Computed values

Task: estimate the DFT-r2SCAN result for ScSbO3 in Pnma.
Answer: ΔH_f -2.48 eV/atom